Calculated properties

We ran PBEsol on ordered YSe$_{0.25}$S$_{0.75}$ [#221] and found that its density ρ is 5.245 g cm⁻³, its mean nearest-neighbour distance is 2.759 Å, its unit cell dimension a is 5.518 Å, its average bond length from S to its 6 closest atoms is 2.759 Å and its average bond length from Se to its 6 closest atoms is 2.759 Å.

We ran r2SCAN on Pt2Ga3 [P-3m1] (+0.75% biaxial strain in the (0001) plane) and found that its electronic DOS in a window of about ±0.2 eV centered on the Fermi energy is 0.227 states/eV per atom, its Drude plasma energy ħω_p averaged over directions is 5.426 eV, its unscreened plasma energy in the basal plane is 5.909 eV, its Drude plasma energy ħω_p along the c axis is 4.300 eV, its orientation-averaged ρλ product is 16.05 10⁻¹⁶ Ω m² and its bulk resistivity × MFP, basal plane is 14.04 10⁻¹⁶ Ω m².

When K1 P1 Zn1 [#194] is calculated with PBEsol, the heat of formation is -0.45 eV atom⁻¹.

We ran PET-OMAD-S (machine-learned potential) on L12 ScGa3 [Pm-3m] and found that its bulk modulus B is 78 GPa.